Calculated properties

rev-vdW-DF2//r2SCAN+rVV10 gives the removal of one surface atom as H2O(g) on initially bare anatase TiO2(001), after adsorbing 3.1 HF per nm² (1.28 nm² cell) (remark: not checked against measurements; a rebuilt layer, which a real surface needn't reach; an upper bound; the starting surface has a lower form) an E_removal (easiest site found, any ligands from the surface) of 0.84 eV.
transition-state theory on r2SCAN+rVV10 with PBEsol's prefactor gives an isolated Fe adatom at the A step of stepped Pd(111) (square microfacet) (remark: this method missed its lab check on barriers; the adatom is metastable, as it's lower once it enters or rearranges the surface; the slab's magnetism may be an artefact) a terrace hopping rate per path at 25 °C of 3e+10 s⁻¹ and a terrace hopping rate per path at 100 °C of 7.6e+10 s⁻¹.